r²SCAN + T-matrix and Boltzmann transport predicts that copper at a substitutional site in cubic diamond (carbon) (net charge: -1, unpaired electrons: 2, free-carrier scattering omitted) (remark: this method missed its lab check on dopants that give free carriers; leaves out scattering by the defect's spin or reorientation; rough, as its spin state depends on the k-points) has a lattice heat conductivity for 1 × 10¹⁷ defects per cubic centimetre at 300 K of 2300 W/mK, a κ_ph (T = 300 K, n_def = 1 × 10¹⁸ cm⁻³) of 2060 W/mK, a κ_ph (T = 300 K, n_def = 1 × 10¹⁹ cm⁻³) of 1290 W/mK and a lattice thermal conductivity at 300 K for a defect concentration of 1 × 10²⁰ cm⁻³ of 425 W/mK.